Calculated properties

Mo3ReS8 (P-6m2), -3.6% biaxial strain in the (0001) plane | DFT-LDA | near-Fermi-level density of states (DOS, window half-width ≈ 0.4 eV) 0.214 states/eV per atom